Calculated properties

one He atom on free-standing monolayer h-BN with a divacancy was studied in transition-state theory on rev-vdW-DF2 on r2SCAN+rVV10 geometries (remark: not checked against measurements; rough, by a factor of ten or more; no tunnelling), where its log10(rate/s⁻¹) for single-pore barrier crossing from the gas (p = 1 bar, T = 25 °C) equals -29.4 and its log10(rate/s⁻¹) for single-pore barrier crossing from the gas (p = 1 bar, T = 400 °C) equals -9.2.

Within transition-state theory on HSE06-D3(BJ) on r2SCAN+rVV10 geometries, single Cl atom on free-standing 1L h-BN with a single B vacancy rimmed by 3 substitutional O atoms (remark: not checked against measurements; bonds of the sheet break open; the atom probably desorbs more easily than it passes; rough, by a factor of ten or more; no tunnelling) is found to have a base-10 logarithm of the through-sheet barrier-crossing rate in s⁻¹ (from the landing position, 25 °C) of -46.8 and a base-10 logarithm of the through-sheet barrier-crossing rate in s⁻¹ (from the landing position, 400 °C) of -14.6.